According to DFT-HSE06, Sn replacing In (Sn_In) in Mg2Rh3In (space group P4/mmm) (substituted fraction x = 1/4) (remark: doubtful: it includes the strain energy of another functional's geometry) has a substitution energy of -0.57 eV.